Computed values

formula; space group; method; depth of the self-trapped hole's level [eV]; hole self-trapping energy [eV]
BaB2O3(OH)2; P2/c; r2SCAN; 2.06; 0.76
LiErO2; P21/c; r2SCAN; 1.58; 0.46
ordered Cs0.6Li0.4F; I4/mmm, no. 139; r2SCAN; 5.21; 2.04
PbBrF; P4/nmm, no. 129; r2SCAN; 1.66; 0.39
AlPO4; C2/c, no. 15; r2SCAN; 2.34; 0.91